| crystal | space group | system | functional | remark | result |
|---|---|---|---|---|---|
| Cs3Rb3MgF8 | R-3m, No. 166 | - | r2SCAN | - | size of the Rb NMR quadrupolar coupling CQ 29.2 MHz; highest NQR transition frequency for Rb 15.1 MHz; Vzz(Mg) 0.138 ×10²¹ V/m²; EFG asymmetry parameter η at the Mg site 0.00; size of the Mg NMR quadrupolar coupling CQ 0.666 MHz; highest NQR transition frequency for Mg 0.200 MHz |
| Rb3Ba2RhO6 | C2/m | - | r2SCAN | - | conduction-band effective mass at 5° from [101] 2.2 m_e; me* along b 3.9 m_e; conduction-band effective mass at 2° from [10−1] 9.4 m_e |
| Bi2ZnO4 | C2/m, No. 12 | - | r2SCAN | - | hole density-of-states effective mass 1.1 m_e; effective density of states in the valence band at 300 K 2.9e+19 cm⁻³; E(VB) − E(VB−1) 0.58 eV |
| BaLaIn2Sn2 | P-3m1, No. 164 | - | r2SCAN | - | number of electrons in occupied 5p states per Ba atom 5.9; band center ε_5p − EF of occupied Ba states -13.86 eV; number of electrons in occupied 5d states per La atom 2.1; band center ε_5d − EF of occupied La states -1.97 eV; number of electrons in occupied 4f states per La atom 0.1; band center ε_4f − EF of occupied La states -1.37 eV |
| Rb2V3Cl8 | C2/m | - | r²SCAN+U+rVV10 | - | b-axis hole effective mass 7.2 m_e |
| ZrTi5C3 | C2/m, No. 12 | - | r2SCAN | - | reflectivity for light of wavelength 450 nm 43 %; reflectivity for light of wavelength 550 nm 44 %; reflectivity for light of wavelength 633 nm 42 %; reflectivity for light of wavelength 650 nm 42 % |
| LaHfIr | P4/nmm | - | r2SCAN | metallic, and in good metals electrons carry most of the heat | Pugh's ratio B/G 5.48; longitudinal sound velocity 3.32 km/s; transverse sound velocity 1.27 km/s; average acoustic velocity 1.44 km/s; Debye characteristic temperature 148 K; amorphous limit of the lattice thermal conductivity 0.39 W/m·K |
| YPdZnGe2 | I-4m2, No. 119 | - | r2SCAN | - | size of the Ge NMR quadrupolar coupling CQ 27.7 MHz; highest NQR transition frequency for Ge 4.59 MHz |
| C15H15Hf | P63/m | - | r²SCAN+rVV10 | - | saturation magnetic polarisation Js 0.043 T |
| HfIrZn11 | C2/m, No. 12 | Mössbauer signal from 193Ir nuclei | r2SCAN | - | δ(Ir) relative to metallic Ir -0.49 mm/s |
| Cr2MnSnN | P4/mmm, No. 123 | - | r2SCAN | - | DOS at the Fermi level 0.41 per eV per atom |
| Ca4RhAu | C2/c, No. 15 | - | r2SCAN | - | N_3d(EF) of Ca in states/(eV·Ca atom) 0.38; N_4d(EF) of Rh in states/(eV·Rh atom) 0.19; N_5d(EF) of Au in states/(eV·Au atom) 0.031 |
| Ce2Si2O7 | P21/c | - | r²SCAN+U | - | distance between the nearest silicon and oxygen atoms 1.61 angstrom; distance between the nearest cerium and oxygen atoms 2.29 angstrom |
| kappa-Zr9Mo4O3 | - | - | r2SCAN | - | imaginary part of the interband dielectric function at 0.5 eV 65; imaginary part of the interband dielectric function at 0.75 eV 53; imaginary part of the interband dielectric function at 1 eV 42; imaginary part of the interband dielectric function at 1.25 eV 38; imaginary part of the interband dielectric function at 1.5 eV 33; imaginary part of the interband dielectric function at 2 eV 26 |
| zirconium tungstate (ZrW2O8) | C2/m, No. 12 | - | r²SCAN+rVV10 | - | C11 106 GPa; C12 21.4 GPa; C13 21.9 GPa; C22 156 GPa; C23 14.5 GPa; C33 31.8 GPa |
| Rh2ZrSn | Pmmn | - | r2SCAN | - | volume 17 Å³ per atom |